At the r2SCAN with semicore states level, an In atom (bonded to 5 O at 2.10 to 2.14 Å) in low-density amorphous structure of InGaZnO₄ at 4.75 grams per cubic centimetre (defect-free, melt-quenched sample 2) (remark: such values missed their lab check, which had only other elements; a learned potential made the glass) shows a nuclear quadrupole interaction constant C_Q(¹¹⁵In) of 192 MHz.